- ZrRh2 (Fd-3m): r2SCAN meta-GGA density 10.04 g/cm³, energy above competing phases 180 meV/atom, cohesive energy 6.17 eV/atom, states at Fermi level 1.04 per eV per atom
- Y4Mg2Se3S5 (R3m): r2SCAN meta-GGA density 3.66 g/cm³, energy above competing phases 20 meV/atom, cohesive energy 5.12 eV/atom
- Mn7O12 (C2/m): r2SCAN meta-GGA density 4.63 g/cm³, energy above competing phases 26 meV/atom, cohesive energy 5.01 eV/atom
- CuAlGeSe4 (I-4): r²SCAN+rVV10 density 4.88 g/cm³, energy above competing phases -9 meV/atom, cohesive energy 3.81 eV/atom [observed: CuAlGeSe4 (tetragonal): density 4.75 g/cm³ (experimental density)]
- K3Cr4F12 (R-3): r²SCAN+U density 3.36 g/cm³
- Cs6AuO2I (P-6m2): r2SCAN meta-GGA density 4.83 g/cm³, energy above competing phases 2 meV/atom, cohesive energy 2.59 eV/atom
- Hf2Os3IrGe2 (P-4m2): r2SCAN meta-GGA density 16.91 g/cm³, energy above competing phases 262 meV/atom, cohesive energy 6.82 eV/atom, states at Fermi level 0.33 per eV per atom
- rhombohedral vanadium(III) iodide: r²SCAN+rVV10 density 5.23 g/cm³, cohesive energy 3.02 eV/atom [observed: density 5.21 g/cm³ (rhombohedral)]
- CaTm2Se4 (P2/m): r²SCAN+rVV10 density 6.07 g/cm³, energy above competing phases 12 meV/atom [observed: CaTm2Se4 (rhombohedral): density 5.99 g/cm³ (X-ray)]
- CsTlY2Te4 (R-3m): r²SCAN+rVV10 density 5.84 g/cm³, energy above competing phases 2 meV/atom, cohesive energy 4.19 eV/atom
- KCaGeS3 (Cm): r2SCAN meta-GGA density 2.58 g/cm³, energy above competing phases 10 meV/atom, cohesive energy 4.03 eV/atom
- potassium manganese trichloride (KMnCl3) (Pnma): r²SCAN+rVV10 density 2.81 g/cm³, energy above competing phases -24 meV/atom, cohesive energy 3.63 eV/atom [observed: KMnCl3 (tetragonal perovskite): density 2.67 g/cm³ (flotation in toluene)]